ordered Ta₀.₂₅Nb₀.₇₅N [P6̄m2], neutral point defect Ta_Nb (site 2 of 2), 32-atom cell, from the pure elements by MS2 (remark: doubtful: it includes the strain energy of another functional's geometry) → E_f 0.23 eV